Computed values

| Formula | System | Theory | Remark | E(adsorbed products) − E(separated reactants) [eV] |
|---|---|---|---|---|
| a-HfO2 with a surface OH coverage of 6.7 per nm² | reaction O-H* + Hf(NMe2)4 → O-Hf(NMe2)3* + HNMe2 (Hf(NMe2)4 = tetrakis(dimethylamido)hafnium) at a full inhibitor layer of CF3C2H4SH (bound by CF3C2H4SH + OH* → C3H4SF3* + H2O; 3.3 per nm²), 1.19 nm² supercell | r2SCAN+rVV10 | not checked against measurements; one patch of a glass that a learned potential made | -0.54 |